Within rev-vdW-DF2, SiIOCH(CH2N(CH3)2)(CH3) adsorbed on the Ni termination of δ-Ni2Si(100) (unit cell with b < a < c) is found to have a d_min(N–Ni), adsorbate N to surface Ni of 2.10 Å, a d_min(Si–Ni), adsorbate Si to surface Ni of 2.18 Å, a d_min(Si_ads-Si_surf) of 2.91 Å, a d_min(I–Ni), adsorbate I to surface Ni of 2.67 Å, a longest C-C bond length in the adsorbate of 1.54 Å and a length of the longest C-N bond within the adsorbed species of 1.50 Å.
Within rev-vdW-DF2, an 8-layer stack of BN in Ab Bc Ca Ab Bc Ca Ab Bc stacking (site letters run upward through the stack, cations lowercase and anions uppercase) (remark: not checked against measurements) is found to have a ΔV (electrostatic potential averaged over atomic sites, layer 2 − layer 1, counted from the bottom) of 163.1 mV, a ΔV (electrostatic potential averaged over atomic sites, layer 3 − layer 2, counted from the bottom) of 143.4 mV, a ΔV (electrostatic potential averaged over atomic sites, layer 4 − layer 3, counted from the bottom) of 142.4 mV, a ΔV (electrostatic potential averaged over atomic sites, layer 5 − layer 4, counted from the bottom) of 142.2 mV, a ΔV (electrostatic potential averaged over atomic sites, layer 6 − layer 5, counted from the bottom) of 141.9 mV and a ΔV (electrostatic potential averaged over atomic sites, layer 7 − layer 6, counted from the bottom) of 140.0 mV.